Calculated properties

Compound & Case & Method & Remark & Net s spin on the atom (in its PAW sphere) [electrons] & Net p spin on the atom (in its PAW sphere) [electrons] \\
\hline
amorphous InGaZnO4 (cooled at 3 K/ps) & O atom (neighbours Zn at 1.91 Å (which has 4 O), Zn at 1.93 Å (4 O), In at 2.12 Å (5 O); H at 2.28 Å; 2.28 Å from the defect) at interstitial H (charge 0; as H on metal; nearest metals Zn at 1.7 Å, In at 2.4 Å, Ga at 2.5 Å, Ga at 2.6 Å and In at 3.0 Å) & DFT (r2SCAN) & a learned potential made the glass; this form is never the stable one in HSE06 & 0.005 & 0.166 \\